Simulation summary

Within r²SCAN with HSE06 band edges, substitutional manganese on the zirconium site in ZrO2 (P42/nmc) (remark: such peaks were too low in GaN; this method missed its lab check on levels) is found to have an emission maximum assuming radiative hole capture by a center of charge -2 of 1.70 eV.
Within r²SCAN with HSE06 band edges, substitutional palladium on the carbon site in 4H-SiC (P63mc) (substitutional site 2b, coordination number 4 with Si ligands, mean bond length at the site 1.88 Å) (remark: such peaks were too low in GaN) is found to have an emission maximum assuming radiative hole capture by a center of charge +1 of 1.13 eV.